Calculated properties

Task: estimate the rev-vdW-DF2 result for the surface dissociation step Al(CH3)2ClF* + * → Al(CH3)2F* + Cl* on Al/Rh-terminated RhAl(110).
Answer: breaking Al-Cl bond distance at the TS 2.60 Å, ν‡ (magnitude of the imaginary frequency, fixed slab) 59 cm-1, Q_ads^TS (Bader, net) -0.85 e and change in forward activation energy on including zero-point energy 0.01 eV

Q: What does rev-vdW-DF2 give for *AlCl3 → *AlCl2 + *Cl over Mo(111) (remark: it probably has a faster way to split)?
A: The breaking Al-Cl bond distance at the TS is 2.57 Å, the ν‡ (magnitude of the imaginary frequency, fixed slab) is 39 cm-1, the Q_ads^TS (Bader, net) is -0.71 e and the change in forward activation energy on including zero-point energy is -0.01 eV.

Q: What does rev-vdW-DF2 give for Al(CH3CH(CH3)O)Cl2* → Al(CH3CH(CH3)O)Cl* + Cl* on the Al-terminated Al3Ti(110) surface?
A: The breaking Al-Cl bond distance at the TS is 3.18 Å, the ν‡ (magnitude of the imaginary frequency, fixed slab) is 62 cm-1, the Q_ads^TS (Bader, net) is -1.43 e and the change in forward activation energy on including zero-point energy is -0.01 eV.

Q: What does rev-vdW-DF2 give for the surface reaction Al(CH3CH(CH2)CH3)Cl(ads) → Al(CH3CH(CH2)CH3)(ads) + Cl(ads) on Al3Sc(111) with Al/Sc termination?
A: The breaking Al-Cl bond distance at the TS is 3.14 Å, the ν‡ (magnitude of the imaginary frequency, fixed slab) is 43 cm-1 and the change in forward activation energy on including zero-point energy is -0.01 eV.

Task: estimate the rev-vdW-DF2 result for the surface dissociation step AlCl3* + * → AlCl2* + Cl* on Al/Co-terminated CoAl(110) (remark: it probably has a faster way to split; DFT didn't follow the whole path).
Answer: breaking Al-Cl bond distance at the TS 2.51 Å, ν‡ (magnitude of the imaginary frequency, fixed slab) 80 cm-1, Q_ads^TS (Bader, net) -0.38 e and change in forward activation energy on including zero-point energy -0.01 eV

Task: estimate the rev-vdW-DF2 result for the reaction AlClF* → AlF* + Cl* on Al/Ni-terminated NiAl(110) (remark: the saddle has no imaginary mode on a rigid slab).
Answer: breaking Al-Cl bond distance at the TS 3.40 Å, Q_ads^TS (Bader, net) 0.03 e and change in forward activation energy on including zero-point energy -0.01 eV

Q: What does rev-vdW-DF2 give for the reaction Al(dmap)Cl* → Al(dmap)* + Cl* on Al-terminated θ-CuAl2(001) (dmap: 1-dimethylamino-2-propoxide) (remark: the surface itself rearranges; an earlier saddle may be higher)?
A: The breaking Al-Cl bond distance at the TS is 3.93 Å, the ν‡ (magnitude of the imaginary frequency, fixed slab) is 60 cm-1 and the change in forward activation energy on including zero-point energy is -0.01 eV.

Task: estimate the rev-vdW-DF2 result for *Al(CH3)2Cl → *Al(CH3)2 + *Cl over W(110) (remark: it probably has a faster way to split).
Answer: breaking Al-Cl bond distance at the TS 2.73 Å, ν‡ (magnitude of the imaginary frequency, fixed slab) 40 cm-1, Q_ads^TS (Bader, net) -0.10 e and change in forward activation energy on including zero-point energy -0.01 eV

Q: What does rev-vdW-DF2 give for *Al(CH3)3Cl → *Al(CH3)3 + *Cl over Rh(211) (remark: the saddle is mainly another motion than the bond's breaking; further bonds break past the saddle)?
A: The breaking Al-Cl bond distance at the TS is 2.60 Å, the ν‡ (magnitude of the imaginary frequency, fixed slab) is 146 cm-1, the Q_ads^TS (Bader, net) is -0.41 e and the change in forward activation energy on including zero-point energy is -0.02 eV.